First-principles data

According to B2GP-PLYP-D3(BJ)//ωB97X-D3(BJ), the gas-phase dissociation InCl(NMe2)2 → InCl(NMe2) + NMe2 (remark: not checked against measurements) has a BDE at 0 K of 2.20 eV. At the r2SCAN+rVV10 level, polar orthorhombic (Pca21) Hf0.5Zr0.5O2 with La on 6.25% of the cation sites and compensating vacancies on 1.56% of the O sites ((001) film at +2% biaxial strain, one quasi-random Hf15Zr15La2O63 cell) shows a V per cation of 35.14 Å³, a mean polar displacement of the anions from their fluorite sites of 0.251 Å and an average in-plane stress (positive = tensile, negative = compressive) of 7.5 GPa. According to vdW-DF2, MeSH adsorbed on bare β-Mo2N(001) (coverage 0.69 per nm², intact) (remark: the surface is metastable, as it has a lower form; at best metastable, as a reacted form is lower in r2SCAN+rVV10) has a d$_{min}$(S_ads-Mo_surf) of 2.61 Å. At the HISS level, a H interstitial defect next to a vacant Ga site (H$_\text{i}$–Va$_\text{Ga}$) in wurtzite gallium(III) nitride (P6$_{3}$mc, hexagonal) (net spin 1 μB at charge +1 and 2 μB at charge 0) (remark: the spin is unsure; may be a broken-symmetry spin state; such values missed their lab check) shows a PL FWHM (0 K, electron capture, initial charge +1) of 0.40 eV. According to rev-vdW-DF2, Al(dmap) adsorbed on Al-terminated θ-CuAl2(001) precovered with 10.9 O per nm² (1.46 nm² cell, dmap: 1-dimethylamino-2-propoxide) (remark: the surface itself rearranges; the layer rearranges into a lower form than its reference; the layer has a lower arrangement that the search missed; may include a further rebuilding of the surface) has a net QTAIM charge on the adsorbate of 1.69 e, an adsorbate-induced work function change of -1.66 eV and an ω$_{max}$ of the adsorbate (harmonic) of 3053 1/cm. According to DFT (PBEsol), Zn solute at the (11$\bar{2}$1)[1$\bar{1}$00] symmetrical tilt grain boundary in hcp Ru (one solute atom per 0.84 nm²) (remark: only its sign in r2SCAN was checked against measurements) has a change in Griffith work of interfacial separation per solute atom (Rice-Wang, negative if embrittling), solute kept at the site where cleavage finds it of -1.37 eV. At the DFT (LDA) level, perovskite SrTiO$_{3}$ with 1 Ti replaced by Zr in a supercell of 4 formula units ((001) film clamped to the lattice of SrMoO3, space group P1) (remark: not checked against measurements; for one orientation of the dopants) shows a strain-induced energy change ΔE from the zero-stress state of 6.2 meV per formula unit, an in-plane stress (σ$_{xx}$ + σ$_{yy}$)/2 (tensile positive) of 1.8 GPa and an applied biaxial strain (positive for tension) of 0.28 %. According to ωB97M-V//ωB97X-D3(BJ), the gas-phase dissociation GeH2Et⁺ → GeHEt + H⁺ (remark: not checked against measurements) has a ΔE of dissociation at 0 K of 8.64 eV.